Simulation summary

Task: estimate the PBEsol ΔSCF on r2SCAN+rVV10 geometries result for a surface Zn atom (bonded to 3 O, and to F of the adsorbate; level with the adsorbate-free surface's top heavy atom) beside intact adsorbed MoF6 on clean wz-ZnO(10-10) surface (coverage 0.75 × 10¹⁴ cm⁻²) (remark: its lab check passed, but had no case like this; at best metastable, as a reacted form is lower; a bond of the surface opens).
Answer: zinc 2p3/2 core-electron binding energy shift (ΔCEBE) from the same level in the substrate 0.68 eV